Simulation summary

Q: What does DFT-PBE give for the (11-20) ordered MgSe0.25Te0.75 surface in P3m1 (4.5 Å thick)?
A: The mean nearest-neighbour (NN) spacing is 2.662 Å, the film thickness (nucleus to nucleus) is 2.834 Å and the minimum distance between any two atoms is 2.522 Å.

Q: What does DFT-PBEsol give for the (001) alpha-molybdenum digermanide surface (4.3 Å thick)?
A: The mean nearest-neighbour (NN) spacing is 2.522 Å, the film thickness (nucleus to nucleus) is 2.489 Å and the minimum distance between any two atoms is 2.520 Å.

Q: What does DFT-PBEsol give for a film with its surfaces parallel to the (001) planes of Sr2VO4 (around 13 angstroms thick, outermost strontium swapped out for lead)?
A: The mean nearest-neighbour (NN) spacing is 2.105 Å, the vertical distance between the top and bottom atoms is 10.17 Å and the dNN between a substituted site and the rest of the film is 2.671 Å.

Task: estimate the DFT-PBE result for the (11-20) strontium nitride fluoride surface in R-3m (3.8 Å thick).
Answer: mean nearest-neighbour (NN) spacing 2.357 Å, film thickness (nucleus to nucleus) 1.756 Å and minimum distance between any two atoms 2.341 Å

Q: What does DFT-PBEsol give for the (11-20) ordered Cd0.5Zn0.5S surface in R3m (7.9 Å thick)?
A: The mean nearest-neighbour (NN) spacing is 2.330 Å, the film thickness (nucleus to nucleus) is 6.597 Å and the minimum distance between any two atoms is 2.254 Å.

Q: What does DFT-PBEsol give for the (111) surface of L12 TaCo3 in Pm-3m (10.4 Å film)?
A: The mean nearest-neighbour (NN) spacing is 2.497 Å, the film thickness (nucleus to nucleus) is 8.205 Å and the minimum distance between any two atoms is 2.483 Å.

Q: What does DFT-PBE give for the (0001) hafnium(IV) carbide surface in P63/mmc (7.0 Å thick)?
A: The mean nearest-neighbour (NN) spacing is 2.223 Å, the film thickness (nucleus to nucleus) is 4.488 Å and the minimum distance between any two atoms is 2.223 Å.

Q: What does DFT-PBEsol give for the (001) Ti2WSi6 surface in C2/m (9.1 Å thick)?
A: The mean nearest-neighbour (NN) spacing is 2.565 Å, the film thickness (nucleus to nucleus) is 7.794 Å and the minimum distance between any two atoms is 2.528 Å.

Q: What does DFT-r2SCAN give for the (11-20) ordered PbS0.5Te0.5 surface in R-3m (8.9 Å thick)?
A: The mean nearest-neighbour (NN) spacing is 2.822 Å, the film thickness (nucleus to nucleus) is 6.952 Å and the minimum distance between any two atoms is 2.733 Å.

Q: What does DFT-PBEsol give for the (0001) hcp elemental sodium surface (9.3 Å thick) (remark: doubtful)?
A: The mean nearest-neighbour (NN) spacing is 3.657 Å and the minimum distance between any two atoms is 3.657 Å.

Task: estimate the r²SCAN+D3(BJ) result for a 2D slab of SnSSe in P21/m (number of layers: 2).
Answer: mean nearest-neighbour (NN) spacing 2.615 Å, vertical distance between the top and bottom atoms 9.331 Å and avg. interlayer spacing 6.138 Å

Task: estimate the DFT-PBEsol result for the (010) CaPbF4 surface in P21/m (7.5 Å thick).
Answer: mean nearest-neighbour (NN) spacing 2.266 Å, film thickness (nucleus to nucleus) 6.061 Å and minimum distance between any two atoms 2.209 Å

Q: What does DFT-r2SCAN give for the (110) surface of fcc Ir in Fm-3m (16.3 Å film)?
A: The mean nearest-neighbour (NN) spacing is 2.660 Å, the film thickness (nucleus to nucleus) is 14.72 Å and the minimum distance between any two atoms is 2.612 Å.

Q: What does DFT-PBE give for the (11-20) surface of AlB2P3 in P3m1 (3.4 Å film)?
A: The mean nearest-neighbour (NN) spacing is 1.940 Å, the film thickness (nucleus to nucleus) is 2.648 Å and the minimum distance between any two atoms is 1.855 Å.

Q: What does DFT-PBE give for the (11-20) aluminum(III) oxide surface in R3m (7.6 Å thick)?
A: The mean nearest-neighbour (NN) spacing is 1.806 Å, the film thickness (nucleus to nucleus) is 7.290 Å and the minimum distance between any two atoms is 1.713 Å.

Task: estimate the DFT-PBEsol result for the (11-20) In3As2Sb surface in P3m1 (8.8 Å thick).
Answer: mean nearest-neighbour (NN) spacing 2.656 Å, film thickness (nucleus to nucleus) 7.670 Å and minimum distance between any two atoms 2.613 Å